* NbS2, two-dimensional crystal: PET-OMat-S (machine-learned potential) min. optical phonon freq. at Γ (imag. as negative) 211.7 cm^-1
* tetragonal MnFeCo3Pt3 [P4mm]: PET-OMat-S (machine-learned potential) min. optical phonon freq. at Γ (imag. as negative) 91.05 cm^-1
* AsGa3N4 [P3m1], on the lattice of InGa3N4: PET-OMat-S (machine-learned potential) min. optical phonon freq. at Γ (imag. as negative) 64.88 cm^-1
* Mg2CdZnO4 [P3m1], +6.75% shear strain between [1-100] and [0001]: MACE-MPA-0 (machine-learned potential) min. optical phonon freq. at Γ (imag. as negative) 50.46 cm^-1
* cubic CsO4Cl [F-43m], +1.6% biaxial strain in the (001) plane: PW91 min. optical phonon freq. at Γ (imag. as negative) 18.78 cm^-1
* 2H-WSe2, uniaxially strained by -1.6% along [1-100]: MACE-MPA-0+D3(BJ) (machine-learned potential) min. optical phonon freq. at Γ (imag. as negative) 23.18 cm^-1
* tetragonal Li2NbSe2 [P-4m2]: SevenNet-0 (machine-learned potential) min. optical phonon freq. at Γ (imag. as negative) 62.63 cm^-1
* Fe4Ni [Fmmm]: MACE-MPA-0 (machine-learned potential) min. optical phonon freq. at Γ (imag. as negative) 61.71 cm^-1